RuNiAl3 in I4mm (-1% biaxial strain in the (110) plane) was studied in PBE, where its unit cell dimension a equals 3.080 Å, its c equals 13.91 Å, its ρ equals 6.058 g/cm³, its average nearest-neighbour interatomic distance equals 2.510 Å, its shortest bond length from Ru to its first coordination sphere equals 2.507 Å and its distance from Ru to its farthest first-shell neighbor equals 3.080 Å.

tetragonal AlCrW2N2 in P4mm, tetragonal (ε_biax = -1.5% in the (001) plane) was studied in PBEsol, where its unit cell dimension a equals 2.846 Å, its c equals 8.247 Å, its ρ equals 11.80 g/cm³, its average nearest-neighbour interatomic distance equals 2.155 Å, its shortest bond length from W to its first coordination sphere equals 2.035 Å and its distance from W to its farthest first-shell neighbor equals 2.229 Å.

Within PBEsol, SiGe in Pmma (+3% biaxial strain in the (010) plane) is found to have a unit cell dimension a of 4.044 Å, a b-axis length of 3.883 Å, a c of 5.720 Å, a ρ of 3.724 g/cm³, an average nearest-neighbour interatomic distance of 2.427 Å and a shortest bond length from Si to its first coordination sphere of 2.425 Å.

anatase (TiO2) (ε_[001] = -1%, uniaxial) was studied in LDA, where its unit cell dimension a equals 3.758 Å, its c equals 9.372 Å, its ρ equals 4.009 g/cm³, its average nearest-neighbour interatomic distance equals 1.917 Å, its shortest bond length from Ti to its first coordination sphere equals 1.917 Å and its distance from Ti to its farthest first-shell neighbor equals 1.963 Å. As measured, unstrained TiO2 (anatase, I41/amd) has a = 3.78, c = 9.49 Å and a density of 3.87 g/cm³ (specific gravity).